Computed values

BaIn4Ge2Si in P4/mmm, on the lattice of BaMg4Ge2Si by r²SCAN -> density of states within about 0.2 eV of the Fermi energy 0.480 states/eV per atom
Sn<sub>2</sub>Ag<sub>2</sub>Sr in I4/mmm, no. 139 by HSE06 -> density of states within about 0.2 eV of the Fermi energy 0.308 states/eV per atom
Pt<sub>2</sub>ZrS<sub>2</sub>Te<sub>4</sub> in P3m1, no. 156 by rVV10 -> density of states within about 0.2 eV of the Fermi energy 0.473 states/eV per atom
LaRuIrB2 in I-4m2, on the lattice of LaRuCoB2 by mBEEF -> density of states within about 0.2 eV of the Fermi energy 0.391 states/eV per atom
Al<sub>5</sub>PdY<sub>3</sub> in P-62m, no. 189 by rSCAN -> density of states within about 0.2 eV of the Fermi energy 0.290 states/eV per atom
Ni2AuZn3 in P4/mmm, on the lattice of Ni2AuCu3 by HSE06 (remark: doubtful) -> density of states within about 0.2 eV of the Fermi energy 0.282 states/eV per atom
W4Rh in I4/mmm by LDA (VWN) -> density of states within about 0.2 eV of the Fermi energy 1.286 states/eV per atom
Al2B2NAs3 in Cm by PBEsol -> density of states within about 0.2 eV of the Fermi energy 0.191 states/eV per atom
CuRh<sub>2</sub>Ge in Fm-3m, no. 225 by LDA -> density of states within about 0.2 eV of the Fermi energy 0.388 states/eV per atom, Fermi velocity averaged over the Fermi surface 5.157 10⁵ m/s
Ru<sub>5</sub>NbSi<sub>4</sub> in P4/mmm, no. 123 by PBEsol+SOC (remark: doubtful) -> density of states within about 0.2 eV of the Fermi energy 0.357 states/eV per atom
IrBa<sub>2</sub>O<sub>4</sub> in I4/mmm, no. 139, +1.2% shear, axes [100] and [001] by rMS-RPBEl -> density of states within about 0.2 eV of the Fermi energy 0.550 states/eV per atom, E<sub>strained</sub> − E<sub>unstrained</sub> 0.265 meV per atom, shear component of the stress tensor 0.505 GPa
GaMg<sub>2</sub> in P4/nmm, no. 129 by HSE12s -> density of states within about 0.2 eV of the Fermi energy 0.322 states/eV per atom
VSe in P6<sub>3</sub>/mmc, no. 194, ε<sub>biax</sub> = -2.4% in the (0001) plane by PBEsol (remark: not the ground state) -> density of states within about 0.2 eV of the Fermi energy 1.200 states/eV per atom, Fermi velocity averaged over the Fermi surface 2.229 10⁵ m/s, spin polarization near the Fermi level 41.90 %, largest atomic spin magnetic moment 1.660 Bohr magnetons, E<sub>strained</sub> − E<sub>unstrained</sub> 4.480 meV per atom, average in-plane stress (tensile positive) -1.567 GPa
NiRhCa in Imma, no. 74 by HISS -> density of states within about 0.2 eV of the Fermi energy 0.457 states/eV per atom
AlNbSc<sub>2</sub>C in P4/mmm, no. 123, lattice fixed to that of Sc<sub>2</sub>ZrAlC by HSE12s -> density of states within about 0.2 eV of the Fermi energy 0.470 states/eV per atom
Ir3PtSi4 in P4/mmm by PBEsol -> density of states within about 0.2 eV of the Fermi energy 0.539 states/eV per atom
NiSrGe in P4/nmm, no. 129 by rSCAN -> density of states within about 0.2 eV of the Fermi energy 0.763 states/eV per atom
ZrNbGa2Sb2 in P4mm by r2SCAN+SOC -> density of states within about 0.2 eV of the Fermi energy 0.572 states/eV per atom
NiAs-type NbS in P6<sub>3</sub>/mmc, no. 194, ε<sub>biax</sub> = +3% in the (10-10) plane by LDA -> density of states within about 0.2 eV of the Fermi energy 0.678 states/eV per atom, Fermi velocity averaged over the Fermi surface 5.081 10⁵ m/s, E<sub>strained</sub> − E<sub>unstrained</sub> 25.89 meV per atom, average in-plane stress (tensile positive) 9.235 GPa
GaFe<sub>5</sub> in C2/m, no. 12, +0.8% [010] uniaxial strain by r²SCAN -> density of states within about 0.2 eV of the Fermi energy 0.488 states/eV per atom, spin polarization near the Fermi level -22.93 %, largest atomic spin magnetic moment 2.731 Bohr magnetons, E<sub>strained</sub> − E<sub>unstrained</sub> 0.596 meV per atom, uniaxial tensile stress (negative in compression) 1.946 GPa
Zn<sub>2</sub>Ag<sub>3</sub>Ca in P6/mmm, no. 191 by PBEsol -> density of states within about 0.2 eV of the Fermi energy 0.344 states/eV per atom, Hill-averaged shear modulus G<sub>H</sub> 33.43 GPa, polycrystalline Young's modulus (Hill) 88.27 GPa, c<sub>11</sub> 118.4 GPa, c<sub>12</sub> 53.70 GPa, c<sub>13</sub> 65.96 GPa
In<sub>2</sub>Ga<sub>3</sub>AsBi<sub>4</sub> in Imm2, no. 44, lattice fixed to that of In<sub>2</sub>Ga<sub>3</sub>AsSb<sub>4</sub> by PBEsol -> density of states within about 0.2 eV of the Fermi energy 0.096 states/eV per atom
B2 RuV in Pm-3m, no. 221, ε<sub>biax</sub> = -3% in the (111) plane by LDA -> density of states within about 0.2 eV of the Fermi energy 1.481 states/eV per atom, Fermi velocity averaged over the Fermi surface 3.293 10⁵ m/s, E<sub>strained</sub> − E<sub>unstrained</sub> 34.46 meV per atom, average in-plane stress (tensile positive) -14.70 GPa
AlGaSc in Pmma, no. 51 by PBEsol -> density of states within about 0.2 eV of the Fermi energy 0.384 states/eV per atom, Hill-averaged shear modulus G<sub>H</sub> 65.00 GPa, polycrystalline Young's modulus (Hill) 157.1 GPa, Poisson's ratio ν<sub>H</sub> in the Hill approximation 0.209, v<sub>L</sub> (polycrystal) 6.272 km s⁻¹, transverse elastic wave velocity in the polycrystal 3.805 km s⁻¹